Calculated properties

Calculations on CdGaAsO in R-3 with r2SCAN+rVV10 yield a magnetic moment of 0.00 μB/atom.

Calculations on CaSc2O4 in Fd-3m with AFQMC on cohesion (with the RPA's size correction) yield a cohesive energy by AFQMC of 6.65 eV per atom and a share of the cohesive energy that comes from correlation of 30 %.

With r2SCAN+U, we obtain for NiFe2O4 in P4122 a calculated band gap of 2.07 eV.

With r2SCAN, we obtain for YFeN2 in C2/m a calculated least direct gap of 0.65 eV.

Calculations on HgAs2S4 in C2 with r2SCAN (remark: the crystal is unstable) yield an energy given off on taking up O2 of 3.77 eV per molecule.

Calculations on LiHfNiAl in F-43m with r2SCAN yield a density of 8.04 g/cm³, an energy above competing phases of 7 meV/atom and a cohesive energy of 4.56 eV/atom.

With r2SCAN+rVV10, we obtain for Pb3InSe3Br in Pm-3m a bulk modulus of 48 GPa.

With r2SCAN, we obtain for Ag2Zn2O5 in P21/c a formation energy of -0.74 eV/atom.

Calculations on ScZn4Ge2 in Pnma with r2SCAN yield a magnetic moment of 0.00 μB/atom.

With r2SCAN+U, we obtain for FeGaAlRhO6 in Cm a largest atomic moment of 3.99 μB, a magnetisation of 0.00 T and a lead of parallel spins over the best other order of -12 meV per magnetic atom.

Calculations on PrEuTiO4 in Pccn with r2SCAN+U yield a volume of 13.8 Å³/atom.

With r2SCAN+rVV10, we obtain for Au2VSb in P-1 a density of 12.24 g/cm³, an energy above competing phases of 67 meV/atom, a cohesive energy of 3.92 eV/atom and a states at Fermi level of 0.44 per eV per atom.

With r2SCAN, we obtain for W3Ru3Cd in Cm a density of 14.63 g/cm³, an energy above competing phases of 66 meV/atom, a cohesive energy of 6.23 eV/atom and a states at Fermi level of 0.65 per eV per atom.

With r2SCAN+rVV10, we obtain for Au4S in P21/c a magnetic moment of 0.00 μB/atom.

Calculations on NaGaCr2O4 in I-42m with r2SCAN+U yield a volume of 11.4 Å³/atom.

Calculations on LaInSe3 in Pnma with r2SCAN+rVV10 yield a volume of 24.9 Å³/atom.